| formula | space group | method | magnetic moment per atom [μB per atom] |
|---|---|---|---|
| sodium lithium vanadium fluoride (NaLi<sub>2</sub>VF<sub>6</sub>) | P2<sub>1</sub>/c, #14 | DFT-r2SCAN | 0.2 |